Computed values

formula  system  theory  remark  Hf-177 isotropic HFCC [MHz]  dipolar ¹⁷⁷Hf hyperfine coupling constant T (A∥ = a_iso + 2T) [MHz]
monoclinic hafnium oxide  Sn-O pair (Sn(Hf)–O(i)), charge +1, spin 1/2, about C1 symmetry, nucleus: Hf with 8 O at 2.09 to 2.27 Å, 2.16 Å from the atom with the most spin  DD-PBE0 on HSE06 geometries  the isotropic part lacks core polarization  -15.8  -0.49